Computed values

crystal & space group & case & functional & remark & total magnetic moment per atom [Bohr magnetons per atom] \\
\hline
ScNiO$_3$ & R3c & - & r2SCAN meta-GGA & - & 0.20 \\
Zr$_2$TiVS$_8$ & P-3m1 & pressure: 4 GPa & BEEF-vdW & - & 0.09 \\
MgMnPt$_2$N & P4/mmm & - & DFT-LDA & not the ground state & 0.42 \\
VSn$_2$PtS$_8$ & P-3m1 & AFM stacking of FM (0001) layers & rev-vdW-DF2 & - & 0.00 \\
NbCo$_4$Pt & F-43m & - & PBEsol+SOC & - & 0.74 \\
TaCoCu$_2$Al$_4$ & P4/mmm & - & r2SCAN meta-GGA & - & 0.21 \\
TbPtAs & F-43m & - & r2SCAN meta-GGA & - & 2.00 \\
CrS & P6$_3$/mmc & - & DFT (PBEsol) & not the ground state & 1.19 \\
FeNiAs & P-62m & - & BEEF-vdW & not the ground state & 0.75 \\
Na$_2$IrF$_6$ & P-31m & pressure: 5 GPa & HSE06 hybrid DFT & - & 0.11 \\
Co$_2$Au$_2$CuSb & P-6m2 & - & HSE06 hybrid DFT & - & 0.56 \\
RhFeNi2O6 & R3 & R3 order with 75% unlike pairs & HSE06 hybrid DFT & doubtful: the run may have ended in a false, metastable or unconverged electronic or spin state & 0.30 \\
Nb2CoAl4 & Cm & - & HSE12s & - & 0.27 \\
Ca$_2$RhO$_4$ & I4/mmm & - & HSE06 hybrid DFT & - & 0.14 \\
InNi7O12 & Im-3 & - & r2SCAN meta-GGA & - & 0.33 \\
PbMoF$_6$ & P312 & +3% axial strain along [0001] at fixed cross-section & HSE06 hybrid DFT & - & 0.25 \\
NaNdO$_2$ & R-3m & pressure: 9 GPa & HSE06 hybrid DFT & - & 0.75 \\
MnNbZn$_4$ & F-43m & - & DFT (PBEsol) & - & 0.08 \\
W2MnPtNi2 & P4mm & +1.6% biaxial strain in the (100) plane, other dimensions held & SOGGA & - & 0.00 \\
TiNiPb & F-43m & same cell size and shape as TiPtPb & LDA (VWN) & - & 0.00 \\
Ba$_2$CoZnO$_2$S$_2$ & P3m1 & - & BEEF-vdW & - & 0.38 \\
LiFeSe$_2$ & I4$_1$/amd & - & DFT (PBEsol) & - & 0.64 \\
CdMnSSe & Pmm2 & magnetic ordering: ferromagnetic & r2SCAN meta-GGA & - & 1.25 \\
matlockite-type GdOCl & - & -1.5% strain applied along the [001] axis & optB86b-vdW+U+SOC & - & 2.32 \\